Calculated properties

1. barium ditelluride [I4/mcm, no. 140], neutral Ba vacancy, supercell size: 24 atoms, chemical potential limit: Ba-rich: rSCAN (remark: doubtful: it includes the strain energy of another functional's geometry) formation energy 5.03 eV
2. As2Ga3Sb [Cm, no. 8], neutral Sb on the As site (site 1 of 4), 36-atom simulation cell, with respect to the elemental phases: LDA (remark: doubtful: it includes the strain energy of another functional's geometry) formation energy 0.37 eV
3. CaCd6Hf [P4/mmm, no. 123], neutral Cd vacancy (site 1 of 2), 32-atom simulation cell, with respect to the elemental phases: PBEsol formation energy 1.33 eV
4. Ba2TiNbO6 [P4/mmm], neutral H interstitial, 30-atom cell, from the pure elements: r²SCAN formation energy 1.50 eV
5. chalcopyrite CuInSe2 [I-42d], neutral Cu vacancy, 32-atom cell, from the pure elements: PBEsol formation energy 0.44 eV
6. Al5W [P6322, no. 182], neutral Al on the W site, supercell size: 36 atoms, chemical potential limit: Al-rich: PET-OMAD-S (machine-learned potential) formation energy 0.91 eV
7. Al2GaN3 [P3m1, no. 156], neutral Al vacancy (site 2 of 4), 48-atom simulation cell, with respect to the elemental phases: PET-OMat-S (machine-learned potential) formation energy 8.59 eV
8. Si7Sn [P3m1, no. 156], neutral Si vacancy (site 7 of 7), supercell size: 32 atoms, chemical potential limit: Si-rich: SevenNet-0 (machine-learned potential) formation energy 2.30 eV
9. AsBe2K2P [P-6m2, no. 187], neutral Be vacancy (next to 3 P), 24-atom simulation cell, with respect to the elemental phases: MACE-MPA-0 (machine-learned potential) formation energy 1.99 eV
10. Al5As3P2 [Imm2, no. 44], neutral P on the As site (site 1 of 2), 30-atom simulation cell, with respect to the elemental phases: MACE-MPA-0 (machine-learned potential) formation energy -0.27 eV
11. Cd2SeTe [P-4m2, no. 115], neutral Te vacancy, 32-atom simulation cell, with respect to the elemental phases: r2SCAN+rVV10 (remark: doubtful: it includes the strain energy of another functional's geometry) formation energy 2.71 eV
12. N6SnTi5 [C2/m, no. 12], neutral Ti vacancy (site 3 of 3), 24-atom simulation cell, with respect to the elemental phases: r²SCAN formation energy 2.27 eV